{"compound": "Th2LaLiN4", "space_group": "Cmcm, No. 63", "method": "DFT-r2SCAN", "bulk modulus [GPa]": 125}
{"compound": "rock-salt YP", "space_group": "Fm-3m", "method": "DFT-r2SCAN", "bulk modulus [GPa]": 90}
{"compound": "SrRh3Zn2", "space_group": "P6/mmm", "method": "DFT-r2SCAN", "bulk modulus [GPa]": 127}
{"compound": "SrPdGaSn", "space_group": "R3m", "method": "DFT-r2SCAN", "bulk modulus [GPa]": 60}
{"compound": "ZnN2F2", "space_group": "P-3m1, No. 164", "method": "r2SCAN+rVV10", "bulk modulus [GPa]": 29}
{"compound": "BiAu4Ca", "space_group": "F-43m, No. 216", "method": "DFT-r2SCAN", "bulk modulus [GPa]": 101}
{"compound": "In4HfMg2", "space_group": "Cmmm, No. 65", "method": "DFT-r2SCAN", "bulk modulus [GPa]": 60}
{"compound": "ordered CdSn0.5Si0.5P2", "space_group": "I-4, No. 82", "method": "DFT-r2SCAN", "bulk modulus [GPa]": 73}
{"compound": "Heusler MnCo2Si", "space_group": "Fm-3m, No. 225", "method": "DFT-r2SCAN", "bulk modulus [GPa]": 238}
{"compound": "Zr3Mn4Ge4", "space_group": "Immm", "method": "DFT-r2SCAN", "bulk modulus [GPa]": 110}
{"compound": "V3Nb2Ag15S20", "space_group": "P-42m, No. 111", "method": "r2SCAN+rVV10", "bulk modulus [GPa]": 27}
{"compound": "barium orthotellurate (Ba3TeO6)", "space_group": "P2_1/c, No. 14", "method": "DFT-r2SCAN", "bulk modulus [GPa]": 100}
{"compound": "Ir2Nb2La", "space_group": "I4/mmm, No. 139", "method": "DFT-r2SCAN", "bulk modulus [GPa]": 154}
{"compound": "TiBr2", "space_group": "P-3m1", "method": "r2SCAN+U+rVV10", "bulk modulus [GPa]": 20}
{"compound": "ZnPtMgY", "space_group": "F-43m, No. 216", "method": "DFT-r2SCAN", "bulk modulus [GPa]": 92}
{"compound": "Nb3VS6", "space_group": "P6322", "method": "DFT-r2SCAN", "bulk modulus [GPa]": 98}